We ran DFT (PBEsol) on ScMoN2 (space group P63/mmc) and found that its volume is 10.2 Å³/atom.